optB88-vdW gives the (010) facet of RhV₄ (#12) (slab thickness = 8.3 Å) a work function Φ of 4.72 eV.
PBEsol predicts that a Zr-on-La substitution in Pd₇La (#225) (1 out of 4) has a substitutional energy of -0.56 eV.